Simulation summary

[r2SCAN] B4SbAsP2 (Pm, #6), 2/2 superlattice: electron effective mass = 0.31 m_e
[EAM (force field)] TaTiCo2Pt2Al2 (Pmm2, #25), 1/1 superlattice: bulk modulus = 172 GPa